Calculated properties

- Ru in No. 194, (20-23)-oriented surface, unreconstructed stepped surface, (10-11) terraces with closely spaced top two planes, PBEsol minimum-energy edge termination with 7-fold coordinated Ru as its least coordinated atom: PBEsol (remark: not checked against measurements) surface formation energy 3.51 J/m²